| crystal | space group | theory | D_calc [g/cm3] | formation energy ΔEcp relative to the most competing phases [meV/atom] | atomization energy per atom [eV atom⁻¹] | total DOS at the Fermi energy [per eV per atom] |
|---|---|---|---|---|---|---|
| CaC6 | P6_3/mmc | DFT-r2SCAN | 2.58 | 36 | 6.89 | 0.21 |
| Na4PbBi3 | Pmma | r2SCAN+rVV10 | 6.92 | 26 | 2.25 | 0.33 |